r2SCAN meta-GGA gives orthorhombic MgPd8Sb2 [Immm] a G-modulus of 46 GPa and a Young's modulus of 125 GPa.
r2SCAN+rVV10 gives trigonal In15RhGe16Te48 [P312] a G-modulus of 15 GPa and a Young's modulus of 39 GPa.
r2SCAN+rVV10 predicts that monoclinic MgAs2 [C2/m] has a G-modulus of 11 GPa and a Young's modulus of 30 GPa.
r2SCAN meta-GGA gives rhombohedral Zr3Co8Al [R3m] a G-modulus of 52 GPa and a Young's modulus of 140 GPa.